Simulation summary

DFT-PBE predicts that Cu2InGaO4 (space group Pnnm) (+1% biaxial strain in the (100) plane) has an effective mass of electrons of 0.44 m₀.
DFT (r2SCAN) predicts that triclinic PdCuNa₄F₈ (space group P-1) (-1.6% biaxial strain parallel to (100)) has a lattice parameter a of 3.356 Å, a cell parameter along the b axis of 5.656 Å, a lattice constant c of 9.145 Å, a mass density of 3.971 g/cm3, a mean distance to the closest neighbouring atom of 2.029 Å and a min. Na–1NN distance of 2.224 Å.
DFT-PBE predicts that MnNi3GaSi (space group Pmma) has an average volume per atom of 11.8 Å3/atom.
DFT-PBE predicts that rhombohedral ZrHfAl₄C₅ (space group R3m) (-1% biaxial strain parallel to (11-20)) has a lattice parameter a of 3.322 Å, a lattice constant c of 40.66 Å, a mass density of 5.570 g/cm3, a mean distance to the closest neighbouring atom of 2.076 Å, a min. C–1NN distance of 1.933 Å and a maximum distance from C to its first-shell neighbors of 2.380 Å.
DFT-PBEsol predicts that monoclinic GeHf₂N₄ (space group Pm) (remark: doubtful: it includes the strain energy of another functional's geometry) has a formation energy from the elements of -1.05 eV atom⁻¹.
DFT-PBEsol gives La2FeAlO6 (space group R-3) (-3% biaxial strain in the (0001) plane) an average of the two in-plane principal stresses (tension taken as positive) of -11.74 GPa.
DFT-PBE predicts that LaFeZn (space group Pm) has an average volume per atom of 20.3 Å3/atom.
PBE0@PBE gives double perovskite NbLuBa₂O₆ a calculated minimum vertical band gap of 5.533 eV.